compound, space group, functional, calculated electronic band gap [eV]
C6H2O2F4, P21/c, hybrid DFT (HSE06), 4.3
TeSe5, C2, GW (G0W0 from r2SCAN), 1.4
ReH6Cl12, P-1, hybrid DFT (HSE06), 1.1
NpSc3Cs3Se8, R-3m, hybrid DFT (HSE06), 2.2
RbAg2Be2F7, R32, hybrid DFT (HSE06), 4.3
C10H18CaO5, P-1, hybrid DFT (HSE06), 7.0
Nb2Ba5O10, Cmc21, hybrid DFT (HSE06), 4.2
C2H8CuMoN2O4, P21/c, hybrid DFT (HSE06), 3.9